Crystal & Space group & System & Theory & Remark & Result \\
\hline
Ba2HfZrO6 & P4/mmm & on the lattice of Sr2HfZrO6 & GGA-PBE & - & average distance from each atom to its closest neighbor 2.250 Å; Ba-site bond length averaged over the 12 nearest neighbours 2.942 Å \\
Pd2GeSi & Pmc21 & +1.5% shear strain between [001] and [010] & GGA-PBE & - & average distance from each atom to its closest neighbor 2.480 Å; shortest bond length from Ge to its first coordination sphere 2.506 Å; longest center-to-vertex distance in the Ge coordination polyhedron 2.900 Å \\
LiHfZr2 & Pmm2 & +1.5% uniaxial strain along [001], other dimensions held & GGA-PBEsol & - & average distance from each atom to its closest neighbor 3.015 Å; shortest bond length from Li to its first coordination sphere 3.015 Å; longest center-to-vertex distance in the Li coordination polyhedron 3.255 Å \\
Co$_3$Pt$_2$Cu$_3$ & No. 99 & applied [001]–[110] shear of +1.8% & GGA-PBEsol & - & average distance from each atom to its closest neighbor 2.508 Å; shortest bond length from Co to its first coordination sphere 2.429 Å; longest center-to-vertex distance in the Co coordination polyhedron 2.697 Å \\
ZrHf$_2$S$_4$Se$_2$ & No. 156 & +1% biaxial strain parallel to (0001), zero out-of-plane strain & PBE+D3(BJ) & - & average distance from each atom to its closest neighbor 2.582 Å; shortest bond length from Hf to its first coordination sphere 2.545 Å; longest center-to-vertex distance in the Hf coordination polyhedron 2.679 Å \\
Ag$_3$Zn$_3$Sn$_2$ & No. 25 & with the lattice vectors of Ag$_3$Cd$_3$Sn$_2$ & GGA-PBEsol & - & average distance from each atom to its closest neighbor 2.806 Å; average first-shell bond length around the Zn site 2.978 Å \\
ordered InP$_{0.75}$As$_{0.25}$ & No. 8 & +1% biaxial strain parallel to (010), zero out-of-plane strain & GGA-PBEsol & - & average distance from each atom to its closest neighbor 2.572 Å; shortest bond length from In to its first coordination sphere 2.557 Å; longest center-to-vertex distance in the In coordination polyhedron 2.647 Å \\
ordered Hf$_{0.5}$Ti$_{0.5}$O$_2$ & No. 115 & with the lattice vectors of HfZrO$_4$ & GGA-PBEsol & doubtful & average distance from each atom to its closest neighbor 1.999 Å \\
MnTe & P63/mmc & +2% biaxial strain in the (0001) plane, other dimensions held & GGA-PBEsol & - & average distance from each atom to its closest neighbor 2.804 Å; shortest bond length from Mn to its first coordination sphere 2.804 Å \\
Ge$_2$C$_3$ & No. 160 & with the lattice vectors of Si$_2$C$_3$ & rVV10 & - & average distance from each atom to its closest neighbor 1.770 Å; average first-shell bond length around the Ge site 1.960 Å \\
Ni$_5$CuAl$_6$ & No. 65 & applied [001]–[100] shear of +1.2% & GGA-PBEsol & - & average distance from each atom to its closest neighbor 2.470 Å; shortest bond length from Cu to its first coordination sphere 2.492 Å; longest center-to-vertex distance in the Cu coordination polyhedron 2.520 Å \\
zinc-blende AlP & - & with the lattice vectors of GaP & LDA & - & average distance from each atom to its closest neighbor 2.337 Å; Al-site bond length averaged over the 4 nearest neighbours 2.337 Å \\
PbSiSe2Te & - & sheet & rVV10 & - & average distance from each atom to its closest neighbor 2.720 Å; thickness between the outermost atoms 8.141 Å; lattice constant a 3.824 Å; Si-site bond length averaged over the 6 nearest neighbours 2.682 Å \\
Pb3Ti2SnO9 & P4mm & -2.4% biaxial strain in the (001) plane, other dimensions held & r²SCAN & - & average distance from each atom to its closest neighbor 2.035 Å; shortest bond length from Ti to its first coordination sphere 1.800 Å; longest center-to-vertex distance in the Ti coordination polyhedron 2.252 Å \\
CuNiSn2 & P-3m1 & on the lattice of AgNiSn2 & GGA-PBE & - & average distance from each atom to its closest neighbor 2.713 Å; Cu-site bond length averaged over the 8 nearest neighbours 2.802 Å \\
ordered Sn$_{0.2}$Si$_{0.8}$C & No. 160 & +1% biaxial strain parallel to (0001), zero out-of-plane strain & GGA-PBE & - & average distance from each atom to its closest neighbor 1.918 Å; shortest bond length from Si to its first coordination sphere 1.857 Å; longest center-to-vertex distance in the Si coordination polyhedron 1.963 Å \\
Ba$_2$HfPbO$_6$ & No. 65 & with the lattice vectors of Sr$_2$HfPbO$_6$ & LDA & - & average distance from each atom to its closest neighbor 2.218 Å; Ba-site bond length averaged over the 5 nearest neighbours 2.909 Å \\
Co$_3$NiSi$_4$ & No. 146 & with the lattice vectors of Co$_3$PtSi$_4$ & GGA-PBE & - & average distance from each atom to its closest neighbor 2.360 Å; Ni-site bond length averaged over the 13 nearest neighbours 2.607 Å \\
TeO3 & R-3c & +3.38% shear strain between [0001] and [11-20] & GGA-PBEsol & - & average distance from each atom to its closest neighbor 1.929 Å; shortest bond length from O to its first coordination sphere 1.919 Å; longest center-to-vertex distance in the O coordination polyhedron 1.950 Å \\
TiZn$_3$ & No. 221 & with the lattice vectors of VZn$_3$ & GGA-PBEsol & - & average distance from each atom to its closest neighbor 2.663 Å; Ti-site bond length averaged over the 12 nearest neighbours 2.663 Å \\
SnGe9 & R3m & -3.6% uniaxial strain along [1-100], other dimensions held & GGA-PBEsol & - & average distance from each atom to its closest neighbor 2.443 Å; shortest bond length from Ge to its first coordination sphere 2.429 Å; longest center-to-vertex distance in the Ge coordination polyhedron 2.621 Å \\
In$_2$GaPSb$_2$ & No. 156 & with the lattice vectors of In$_2$GaAsSb$_2$ & GGA-PBEsol & - & average distance from each atom to its closest neighbor 2.638 Å; P-site bond length averaged over the 4 nearest neighbours 2.638 Å \\
Ni$_2$InSb & No. 31 & +1.5% [010] uniaxial strain, lateral dimensions fixed & GGA-PBE & - & average distance from each atom to its closest neighbor 2.586 Å; shortest bond length from Ni to its first coordination sphere 2.520 Å; longest center-to-vertex distance in the Ni coordination polyhedron 2.980 Å \\
NbW$_2$Mo$_3$ & No. 35 & +3% biaxial strain parallel to (010), zero out-of-plane strain & r²SCAN & - & average distance from each atom to its closest neighbor 2.784 Å; shortest bond length from Mo to its first coordination sphere 2.784 Å; longest center-to-vertex distance in the Mo coordination polyhedron 3.297 Å \\
Zn$_3$S$_2$Se & No. 156 & +4.5% biaxial strain parallel to (0001), zero out-of-plane strain & r²SCAN & - & average distance from each atom to its closest neighbor 2.402 Å; shortest bond length from Se to its first coordination sphere 2.485 Å; longest center-to-vertex distance in the Se coordination polyhedron 2.489 Å \\
ordered ZnSe$_{0.8}$Te$_{0.2}$ & No. 119 & applied [110]–[001] shear of +3% & r²SCAN & - & average distance from each atom to its closest neighbor 2.472 Å; shortest bond length from Zn to its first coordination sphere 2.456 Å; longest center-to-vertex distance in the Zn coordination polyhedron 2.611 Å \\
MgCdHF$_3$ & No. 63 & with the lattice vectors of MgZnHF$_3$ & GGA-PBEsol & - & average distance from each atom to its closest neighbor 1.830 Å; average first-shell bond length around the Cd site 1.702 Å \\
CrMn3Ge4 & R3 & -3.6% uniaxial strain along [0001], other dimensions held & GGA-PBE & - & average distance from each atom to its closest neighbor 2.398 Å; shortest bond length from Cr to its first coordination sphere 2.372 Å; longest center-to-vertex distance in the Cr coordination polyhedron 2.880 Å \\
ordered NbS$_{1.5}$Se$_{0.5}$ & - & two-dimensional crystal & GGA-PBEsol & - & average distance from each atom to its closest neighbor 2.477 Å; thickness between the outermost atoms 3.278 Å; lattice constant a 3.332 Å; b-axis length 5.772 Å; Nb-site bond length averaged over the 6 nearest neighbours 2.492 Å \\
face-centered cubic Ag & - & +3.6% [110] uniaxial strain, lateral dimensions fixed & GGA-PBE & - & average distance from each atom to its closest neighbor 2.933 Å; shortest bond length from Ag to its first coordination sphere 2.933 Å; longest center-to-vertex distance in the Ag coordination polyhedron 3.039 Å \\
CoAg$_2$Cu & No. 160 & -3% [0001] uniaxial strain, lateral dimensions fixed & GGA-PBE & - & average distance from each atom to its closest neighbor 2.596 Å; shortest bond length from Cu to its first coordination sphere 2.483 Å; longest center-to-vertex distance in the Cu coordination polyhedron 2.756 Å \\
ordered GeS$_{0.5}$Se$_{1.5}$ & No. 5 & +2% biaxial strain parallel to (100), zero out-of-plane strain & GGA-PBE & - & average distance from each atom to its closest neighbor 2.336 Å; shortest bond length from Ge to its first coordination sphere 2.267 Å; longest center-to-vertex distance in the Ge coordination polyhedron 2.408 Å \\